Calculations on a sheet of SnO (-1.5% uniaxial strain along a shortest lattice vector) with MS2 yield an electron affinity of 2.58 eV. Calculations on a sheet of W2MoS4Se2 with r²SCAN (remark: doubtful) yield an electron affinity of 4.10 eV. Calculations on a 2D form of Mo2O8Zr with PBE+U yield an electron affinity of 5.33 eV. With PBEsol, we obtain for a 2D form of Cl3I3PbTi (+1.6% biaxial strain in its plane) an electron affinity of 5.08 eV. With PBE, we obtain for a 2D form of SSe5W3 (+2% biaxial strain in its plane) (remark: doubtful) an electron affinity of 3.82 eV. With HSE06@PBE, we obtain for a 2D form of S2Se4Sn3 an electron affinity of 4.98 eV. With PBEsol, we obtain for a 2D form of SeTeZr (remark: doubtful) an electron affinity of 5.21 eV. Calculations on a 2D form of Mo3S4Te2 (-1.6% uniaxial strain along a shortest lattice vector) with PBE0@PBE (remark: doubtful) yield an electron affinity of 2.69 eV. With r²SCAN, we obtain for a 2D form of Al2SSe (-0.75% biaxial strain in its plane) an electron affinity of 3.97 eV. Calculations on a 2D form of InSe (-1.5% biaxial strain in its plane) with PW91 yield an electron affinity of 4.13 eV. Calculations on a 2D form of BCInO with HSE06 (remark: doubtful) yield an electron affinity of 6.24 eV. With HSE06@PBE, we obtain for a 2D form of Hf2PtS5Se (remark: doubtful) an electron affinity of 4.62 eV. Calculations on a 2D form of BiCl3 with PBE0@PBE yield an electron affinity of 3.65 eV. Calculations on a sheet of HfSSe with PBEsol yield an electron affinity of 5.06 eV. Calculations on a 2D form of GaTe (-2% biaxial strain in its plane) with r²SCAN yield an electron affinity of 3.63 eV. With PBE, we obtain for a 2D form of HfS6Ti (-2% biaxial strain in its plane) (remark: doubtful) an electron affinity of 5.22 eV.